Computed values

Calculations on a free-standing (001) film of 6 cation layers cut from polar orthorhombic (Pca21) Hf0.5Zr0.5O2 (polar axis c, Hf and Zr in alternate planes, 1×2 cell, with 2 × (OH⁻ added on the positive face and H⁺ added on the negative face), doped with 2 N for O and 1 O vacancy per 53 Å² cell, dopants in the outermost cation layer at the polarization's negative face) with r²SCAN on r²SCAN+rVV10 geometries (remark: the same calculation in r2SCAN+rVV10 missed its lab check; includes a lasting rearrangement of the host; includes the doped film's leaving its phase with the dopants in the middle) yield a ΔE_seg referenced to the centre of the slab (negative favours segregation) of -0.646 eV per N.